crystal	symmetry	system	method	smallest eigenvalue of the on-site force-constant matrix of Na [eV/Å²]	on-site force constant of Na along the intermediate principal axis [eV/Å²]	largest eigenvalue of the on-site force-constant matrix of Na [eV/Å²]
bixbyite In2O3	Ia-3	interstitial Na, charge +1	PBEsol	8.0	8.5	8.5